DFT results

GGA-PBEsol gives GaMoO4F (space group P4/nmm, tetragonal) an atomic volume of 13.1 Å³/atom.
PET-MAD-S 1.6 (machine-learned potential) gives Al4GaNP4 (space group Imm2, orthorhombic) an atomic volume of 18.2 Å³/atom.
TM gives Ca2ZnNBi (space group P4/mmm, tetragonal) an atomic volume of 20.3 Å³/atom.
r²SCAN gives Sn5BiSb4 (space group I4/mmm, tetragonal) an atomic volume of 29.4 Å³/atom.
r²SCAN predicts that Pd6InSn7 (space group Cm) has an atomic volume of 21.1 Å³/atom.
MACE-MPA-0 (machine-learned potential) gives Cs2Rb2K4PdPt3Te8 (space group P1, triclinic) an atomic volume of 36.3 Å³/atom.
GGA-PBEsol gives Ba5Ca (space group P4/mmm) an atomic volume of 54.9 Å³/atom.
GGA-PBEsol predicts that YBi3O4Se2 (space group Amm2, orthorhombic) has an atomic volume of 17.9 Å³/atom.